With ωB97M-V//r2SCAN+rVV10, we obtain for the reaction O-H* + Hf(OtBu)4 → O-Hf(OtBu)3* + tBuOH (Hf(OtBu)4 = tetrakis(tert-butoxo)hafnium) at a full inhibitor layer of bis(dimethylamino)dimethylsilane (bound by SiMe2(NMe2)2 + H* → SiC4H12N* + C2H7N; 2.1 per nm²), less one molecule per cell, on a-SiO2 slab with 4.1 surface OH per nm² (1.45 nm² supercell) (remark: not checked against measurements; one patch of a glass that a learned potential made; the reference layer relaxed to a lower form; the slab has a lower form) a transition-state energy relative to the separated reactants of -0.74 eV, an energy of the adsorbed products relative to the separated reactants of -1.27 eV and a reaction energy between isolated reactants and isolated products of -0.84 eV.
With r2SCAN+rVV10, we obtain for the reaction RuO4 → RuO3* + O* at a full inhibitor layer of methanesulfonic acid (bound by MeSO3H → CH3SO3* + ½ H2; 5.7 per nm²) on clean Ru(0001) surface (1.57 nm² supercell) (remark: not checked against measurements; includes a rearrangement of the surface; the inhibitors move aside, over an unknown barrier; the top may be a constrained point on the way into the layer) a transition-state energy relative to the separated reactants of 0.41 eV and a ΔETS = ETS(with inhibitor) − ETS(without inhibitor), best site on each surface of 5.67 eV.
Calculations on the reaction W(CO)6 → W(CO)5* + CO at a full inhibitor layer of aniline (bound by aniline + OH* → C6H6N* + H2O; 4.5 per nm²), less one molecule per cell, on a-Al2O3 slab with 7.2 surface OH per nm² (1.11 nm² supercell) with r2SCAN+rVV10 (remark: not checked against measurements; from a constrained structure, not a true saddle; one patch of a glass that a learned potential made; the slab has a lower form) yield a transition-state energy relative to the separated reactants of 2.25 eV, a ΔE‡ (from the adsorbed state) of 2.73 eV and a ΔETS = ETS(with inhibitor) − ETS(without inhibitor), best site on each surface of 1.71 eV.
With HSE06-D3(BJ)//r2SCAN+rVV10, we obtain for the reaction O-H* + MoCl5 → O-MoCl4* + HCl at a full inhibitor layer of (dimethylamino)trimethylsilane (bound by SiMe3(NMe2) + H* → SiC3H9* + C2H7N; 2.5 per nm²) on amorphous Si2N2O surface model with NH2, OH and NH groups at respective areal densities of 1.7, 3.4 and 3.4 nm⁻² (1.18 nm² supercell) (remark: not checked against measurements; its edge-sharing tetrahedra may be unusually reactive; one patch of a glass that a learned potential made; the slab has a lower form) a transition-state energy relative to the separated reactants of 1.80 eV, a ΔETS = ETS(with inhibitor) − ETS(without inhibitor), best site on each surface of 2.88 eV, an energy of the adsorbed products relative to the separated reactants of 1.06 eV and a reaction energy between isolated reactants and isolated products of 0.71 eV.
Calculations on the reaction [C2H3O2]* + MoCp2H2 → H* + [C2H3O2]MoH(C5H5)2* (MoCp2H2 = bis(cyclopentadienyl)dihydridomolybdenum) at a full inhibitor layer of acetic acid (bound by AcOH → C2H3O2* + ½ H2; 5.6 per nm²), less one molecule per cell, on clean (100)-oriented TiN surface (1.78 nm² supercell) with r2SCAN+rVV10 (remark: not checked against measurements; from a constrained structure, not a true saddle; the constraint may raise the top) yield a transition-state energy relative to the separated reactants of 2.44 eV and a ΔE‡ (from the adsorbed state) of 3.64 eV.
Calculations on the reaction N-H* + MoF6 → N-MoF5* + HF at a full inhibitor layer of acetic acid (bound by AcOH + NH2* → C2H3O2* + NH3; 4.3 per nm²) on amorphous Si3N4 surface with 4.3 NH2 nm⁻² and 4.3 NH nm⁻² (1.16 nm² supercell) with rev-vdW-DF2//r2SCAN+rVV10 (remark: not checked against measurements; its edge-sharing tetrahedra may be unusually reactive; one patch of a glass that a learned potential made; the slab has a lower form) yield a transition-state energy relative to the separated reactants of 0.76 eV, a ΔE‡ (from the adsorbed state) of 1.20 eV, a ΔETS = ETS(with inhibitor) − ETS(without inhibitor), best site on each surface of 1.13 eV, an energy of the adsorbed products relative to the separated reactants of -0.52 eV and a reaction energy between isolated reactants and isolated products of -0.09 eV.
Calculations on the reaction [O]* + HfCp(NMe2)3 → NMe2* + [O]Hf(C5H5)(NMe2)2 (HfCp(NMe2)3 = (cyclopentadienyl)tris(dimethylamido)hafnium) at a full inhibitor layer of butanoic acid (bound by nPrCOOH → C4H7O* + O* + ½ H2; 4.0 per nm²) on bare W(110) (1.48 nm² cell) with r2SCAN+rVV10 (remark: not checked against measurements; from a constrained structure, not a true saddle) yield a transition-state energy relative to the separated reactants of 3.00 eV and a ΔE‡ (from the adsorbed state) of 4.03 eV.
Calculations on the reaction [C6H5S]* + Hf(NMe2)4 → NMe2* + [C6H5S]Hf(NMe2)3 (Hf(NMe2)4 = tetrakis(dimethylamido)hafnium) at a full inhibitor layer of benzenethiol (bound by PhSH + OH* → C6H5S* + H2O; 4.2 per nm²), less one molecule per cell, on a-HfO2 slab with 6.7 surface OH per nm² (1.19 nm² supercell) with r2SCAN+rVV10 (remark: not checked against measurements; from a constrained structure, not a true saddle; one patch of a glass that a learned potential made; the true top may be higher) yield a transition-state energy relative to the separated reactants of -0.72 eV and a ΔE‡ (from the adsorbed state) of 0.17 eV.
With PBE0-D3(BJ) on r2SCAN+rVV10 geometries, we obtain for the reaction Si-C + NH3 → Si-NH2 + H-C of one molecule with one Si-C bond in amorphous SiOCN network in which 11% of the atoms are hydrogen (simulation cell Si40O40N18C10H14) (site selected as typical, Si–C distance 1.84 Å, first shell of 1 O and 3 C for the attacked Si, 2 H and 2 Si for the leaving C, Si–C–neighbor angles 105°, 109°, 114°) (remark: barely checked against measurements; the glass is a bond-switching model; probably about 0.2 eV too low, to judge by coupled cluster on molecules) a TS energy (relative to the isolated molecule and bare glass) of 2.57 eV.
With r2SCAN+rVV10, we obtain for the reaction MoO2Cl2 → MoOCl* + O* + Cl* (in which further bonds part too) on bare Mo(110) (1.12 nm² cell) (remark: this method missed its lab check on barriers; a higher saddle may lie on the way; a lower path may exist; a structure isn't fully relaxed; other bonds change too) a transition-state energy relative to the separated reactants of -5.16 eV and a largest barrier from a minimum on the path itself of 0.11 eV.
Calculations on the reaction HfCp(NMe2)3 → C11H22HfN3* + H* (by C-H scission; HfCp(NMe2)3 = (cyclopentadienyl)tris(dimethylamido)hafnium) at a full inhibitor layer of 1-octanethiol (bound by OctSH → C8H17S* + ½ H2; 6.1 per nm²), less one molecule per cell, on clean Cu(111) surface (1.48 nm² supercell) with rev-vdW-DF2//r2SCAN+rVV10 (remark: not checked against measurements; a lower path may exist; a surface atom is drawn up, over an unknown barrier; from a constrained structure, not a true saddle) yield a transition-state energy relative to the separated reactants of 5.44 eV, a ΔE‡ (from the adsorbed state) of 5.95 eV and a ΔETS = ETS(with inhibitor) − ETS(without inhibitor), best site on each surface of 5.78 eV.